According to DFT (LDA), orthorhombic Cu2HgSnSe2S2 in No. 42 (remark: doubtful: it includes the strain energy of another functional's geometry) has an energy of mixing from Cu2HgSnSe4 and Cu2HgSnS4 in the I-42m structure of 5.163 meV/atom.
At the DFT-HSE06 level, monoclinic Cu2HgSnSe3S in No. 8 (remark: doubtful: it includes the strain energy of another functional's geometry) shows an energy of mixing from Cu2HgSnSe4 and Cu2HgSnS4 in the I-42m structure of 2.410 meV/atom.